We ran AM05 on C5 Nb1 Ta2 V2 (space group R3m) and found that its density of states within about 0.4 eV of the Fermi level is 0.453 states/eV per atom.
When Ag3 Au1 In1 Ni6 Sn1 (space group P3m1) is calculated with rev-vdW-DF2, the density of states within about 0.4 eV of the Fermi level is 1.027 states/eV per atom.